Calculated properties

compound; symmetry; case; theory; remark; result
amorphous In-Ga-Zn oxide (In:Ga:Zn = 1:1:2); -; O atom (bonded to 2 In and 2 Zn at 1.91 to 2.24 Å), defect-free, quenched sample 7; HSE06 on r2SCAN geometries; "such values missed their lab check; a learned potential made the glass"; ¹⁷O NMR quadrupolar coupling parameter C_Q -1.93 MHz
amorphous Ga-Zn-O with Ga:Zn = 1:5; -; "O atom (bonded to 1 Ga and 2 Zn; 3.24 Å from the defect) at an O vacancy holding one H (charge -1; as H on metal; the missing O was bonded to 4 Zn; nearest metals Zn at 1.6 Å, Zn at 1.7 Å, Zn at 1.7 Å, Zn at 2.2 Å and Zn at 3.5 Å)"; LAK on r2SCAN geometries; "such values missed their lab check; a learned potential made the glass; metals trap two of the electrons, and in HSE06 such forms are almost never as stable as charge +1"; ¹⁷O NMR quadrupolar coupling parameter C_Q 4.33 MHz
Co; P63/mmc; free-standing (11-20) slab, 1.1 nm thick,, 9 atomic layers, 300 K, current along [0001]; r2SCAN on rescaled PBEsol geometries; "not checked against measurements; a lower magnetic state may have been missed"; "ballistic electrical conductance per unit transverse length 14.4 G₀/nm; ballistic conductance per unit cross-sectional area 1.00 ×10¹⁵ S/m²; ballistic conductance per area normalized to the bulk value 0.735; conductivity relative to bulk at the same constant relaxation time 0.773; majority-spin fraction of the ballistic conductance 47 %"
clean tantalum (110) surface; -; ordered monolayer of the phosphonic acid C12H11O3P (R-PO(OH)2 → RPO3H* + ½ H2, R = biphenyl-4-yl), 5.21 molecules per nm², 2 per cell; r2SCAN+rVV10 on rev-vdW-DF2 geometries; "this kind of calculation missed its lab check; such changes were mostly too negative; a proton has passed between the heads, so the equation gives their average form"; work function change upon coating -3.01 eV
wurtzite GaN; P63mc; pair made of F in an interstitial position and a Zn atom occupying a Ga lattice site (F_i–Zn_Ga), charge 0, atom: Zn with 3 N at 1.93 to 1.99 Å, 1 F at 1.94 Å and 1 Ga at 2.73 Å, part of the defect; r2SCAN ΔSCF; such values missed their lab check, which had only other elements; "Zn 2p XPS chemical shift vs. Zn on the Ga site (q = -1) 1.08 eV; initial-state contribution to the Zn 2p core-level shift relative to substitutional Zn on the Ga site in charge state -1 1.14 eV; final-state contribution to the Zn 2p core-level shift relative to Zn on the Ga site in charge state -1 -0.06 eV"
BN; F-43m; nitrogen recoil atom, bonded to 4 B, 184-atom cell at 0 K, kicked about 3° off [110], 33° from pointing at a bonded neighbour, on a line that passes 0.1 Å from the N atom 2.5 Å ahead, one trajectory after a recoil of 29.7 eV; r2SCAN molecular dynamics; -; "ΔE_pot at 2.78 fs (relative to the pristine crystal) 6.34 eV; ΔE_pot at 3.93 fs (relative to the pristine crystal) 10.89 eV; ΔE_pot at 5.16 fs (relative to the pristine crystal) 12.93 eV; ΔE_pot at 8.14 fs (relative to the pristine crystal) 15.07 eV; ΔE_pot at 11.86 fs (relative to the pristine crystal) 21.30 eV; ΔE_pot at 17.09 fs (relative to the pristine crystal) 23.59 eV"
fully Cl-covered Si(111) (one terminal Cl per top Si); -; "F atom (bonded to Si of the surface; F-surface Si 1.61 Å) of reacted XeF2 (split into Xe (with no bond to the surface) and 2 × F (on Si)), coverage 0.87 per nm²"; PBEsol ΔSCF on r2SCAN+rVV10 geometries; "its lab check passed, but had no case like this; other products may be lower"; F 1s BE (vs. E_vac of the adsorbate-free surface, one-point calibration to experiment) 690.41 eV
gaseous Cu(OAc)2; -; name: bis(acetato)copper; G0W0@ωB97X-D3(BJ)//ωB97X-D3(BJ); not checked against measurements; "binding energy of the occupied level numbered 7 from the HOMO, degenerate sets counted once 11.9 eV; binding energy of the occupied level numbered 8 from the HOMO, degenerate sets counted once 11.9 eV; binding energy of the occupied level numbered 9 from the HOMO, degenerate sets counted once 12.3 eV; binding energy of the occupied level numbered 10 from the HOMO, degenerate sets counted once 12.4 eV; binding energy of the occupied level numbered 11 from the HOMO, degenerate sets counted once 12.9 eV; binding energy of the occupied level numbered 12 from the HOMO, degenerate sets counted once 13.1 eV"
parallel-stacked MgBr2 (top)/SnSe2 (bottom) bilayer in the AbC AbC configuration; -; sites lettered from the bottom, anions in capitals, strained to a common lattice; optB86b-vdW; not checked against measurements; "electrostatic potential of the top vacuum region relative to the bottom one 151.6 mV; interlayer shear phonon frequency with the layers treated as rigid 14.7 cm-1; layer-breathing phonon frequency with the layers treated as rigid 28.9 cm-1"
two-Si-coordinated N dangling bond with extra H near the interface of Si3N4 and the polar faces of GaN; -; 5.3 Å into the amorphous Si3N4 from interface 1, the Ga face, (0001), of GaN against Si3N4; r2SCAN; "one site in one model; shallow levels aren't counted; a lower structure may be missing; a form with H as a separate proton is probably lower"; charge state stable throughout the band gap of GaN 0.00 e
diffusion of the pair of substitutional S and a vacancy on Cu sites along the (211) twin boundary in θ-CuAl2; -; -; PBEsol; "not checked against measurements; the defect's lowest form includes an antisite, and might come apart; a path might leave an antisite behind; a lower path may exist"; "E_m along [01-1] 1.28 eV; E_a for in-plane migration perpendicular to [01-1] 1.28 eV; minimum migration barrier over directions, relative to the bulk value 0.08 eV; migration barrier in the easiest direction minus the bulk's, plus the segregation energy -0.70 eV"
ordered Hf0.5Zr0.5O2; Pc; pair made of H in an interstitial position and a Mg atom occupying a Hf lattice site (H_i–Mg_Hf), net spin 1 μB at charge -2 and 0 μB at charge -3; DD-r2SCAN; "one charge is never the lowest (negative U); a lower electronic state was found; the pair isn't bound at some charges; one vibration describes it poorly; the carrier moves to other atoms on the way, and a lower barrier may exist; the carrier changes its orbital on the way; the host also self-traps holes; such barriers missed their lab check, and real ones can be far lower"; "height of the crossing point above the initial-state minimum in the configuration coordinate diagram, hole capture at q = -3 0.68 eV; E_b (Marcus), hole capture, q = -3 0.07 eV"
LaF3(0001); -; ligand transfer F* + AlH(CH3)2 → H* + AlF(CH3)2, which hands H to a top La atom (originally bonded to 9 F), 1.33 nm² cell; r2SCAN+rVV10; other bonds change too; ZPE correction to the reaction energy (separated reactants → separated products) 0.01 eV
quartz-type GeO2; -; Ti hopping between interstitial positions, path: the lowest for long-range travel, charge +2; PBEsol; not checked against measurements; "migration barrier 2.12 eV; migration volume (positive if pressure raises the barrier) -16.9 Å3; rate of change of the diffusion barrier with equibiaxial tensile strain in the (001) plane 77 meV/%; (∂E_m/∂ε)_min over orientations, uniaxial stress along [100], tension positive 13 meV/%; maximum strain derivative of the migration barrier over orientations, uniaxial stress along [100] (tensile strain positive) 34 meV/%"
amorphous Ga2O3 (a-Ga2O3); -; "H atom (of a hydroxyl; nearest O at 0.968 and 2.21 Å; its O has Ga at 1.91 Å (which has 5 O), Ga at 1.98 Å (6 O)) at interstitial H (charge -1; as a hydroxyl; nearest metals Ga at 2.4 Å, Ga at 2.6 Å, Ga at 2.8 Å, Ga at 2.8 Å and Ga at 2.9 Å)"; HSE06 on r2SCAN geometries; "such values missed their lab check, which had only other elements; a learned potential made the glass; metals trap two of the electrons"; "²H C_Q 0.288 MHz; η_Q 0.04"
H_i in amorphous InGaZnO4 generated with a cooling rate of 270 K/ps; -; 168-atom sample no. 3; HSE06 (relaxed in HSE06) + transition-state theory with r2SCAN prefactors; "a learned potential made the glass; the activation energy is too high, to judge by measurements"; log10 of the pre-exponential factor of the diffusion coefficient in cm²/s, q = +1, from 100 to 400 °C -0.9
Al,Cl-codoped polar orthorhombic ZrO2 (Pca2₁) with Al on 6.25% of cation sites and Cl on 3.12% of anion sites; -; stress-free, one quasi-random Zr30Al2O62Cl2 cell, lowest unconstrained path found for polarization reversal in 32 formula units; r2SCAN+rVV10; -; "V_TS per cation 33.78 Å3; calculated bandgap energy (at the transition state) 4.26 eV"
a bilayer of PtSSe (S-Pt-Se from the bottom) on GaS with its upper layer shifted 7/12 of the cell's long diagonal from AbbA AcB stacking; -; sites lettered from the bottom, anions in capitals, strained to a common lattice, AbbA BaC is at 1/3; r2SCAN+rVV10; not checked against measurements; "ΔE vs. AbbA BaC stacking 7.34 meV per unit cell; interlayer distance between facing atomic planes 3.090 Å; electrostatic potential of the top vacuum region relative to the bottom one 552.0 mV"
clean wurtzite ZnO(10-10); -; ordered monolayer of the thiol C11H24OS (R-SH → RS* + H*, R = 11-hydroxyundecyl, H* on a surface anion), 4.47 molecules per nm², 3 per cell; rev-vdW-DF2; "this kind of calculation missed its lab check; such tilts were far too large"; average angle between the molecular tails and the surface normal 39.7 degrees
amorphous In-Ga oxide (In:Ga = 2:1); -; Ga atom (bonded to 5 O at 1.87 to 2.04 Å), defect-free, quenched sample 4; HSE06 on r2SCAN geometries; "such values missed their lab check; a learned potential made the glass"; C_Q (e²qQ/h) of ⁷¹Ga 15.1 MHz
antiferrodistortive SrTiO3; -; Mn atom occupying a Ti lattice site (MnTi), charge 0, spin 3/2, about C1 symmetry, nucleus: O with 1 Ti at 1.92 Å, 1 Mn at 1.95 Å and 2 Sr at 2.66 to 2.69 Å, 1.95 Å from the atom with the most spin; r2SCAN on HSE06 geometries; "some of the distortion may be the host's own; its structure isn't quite that of the measured centre; in a test radical the isotropic part was over 25% off the all-electron value"; "¹⁷O isotropic hyperfine coupling constant -0.79 MHz; anisotropic ¹⁷O hyperfine coupling constant b (A∥ = a + 2b) 1.63 MHz"
single In adatom on free-standing monolayer h-BN with one B monovacancy under 6% biaxial tensile strain; -; at the transition state for passing through; r2SCAN+rVV10; -; "vertical distance from the sheet midplane 0.00 Å; Bader charge on the In atom 1.61 e; In magnetic moment (Hirshfeld) 0.00 Bohr magnetons; total magnetic moment 0.0 Bohr magnetons; d_min(In–N) 1.95 Å; E_def of the sheet 0.58 eV"
AlN(10-10), with one F on each top Al and one H on each top N; -; "C atom (bonded to 3 H and N; one of 8 alike) of intact adsorbed Hf(NMe2)4, coverage 1.08 per nm²"; PBEsol ΔSCF on r2SCAN+rVV10 geometries; not checked against measurements; C 1s core-level shift (CLS) vs. C bonded to 3 H and N in gas-phase TDMAH, averaged over 8 such atoms 0.43 eV
adsorbate-free In2O3(111) (bixbyite); -; ligand transfer O* + SiF4 → O-SiF3* + F*, which hands F to a top In atom (originally bonded to 5 O), 1.78 nm² cell; r2SCAN+rVV10; "not checked against measurements; a higher saddle may lie on the way; the ligand ends on another atom; the saddle covers only a later part of the step"; "activation energy E_a, referenced to the adsorbed state 0.53 eV; ΔE_TS (relative to the separated reactants) -0.83 eV"